Simulation summary

SrPbTi$_{2}$O$_{6}$ (P4/mmm, No. 123), -3% uniaxial strain along [001] / r²SCAN (remark: doubtful) / average electron effective mass: 0.69 m0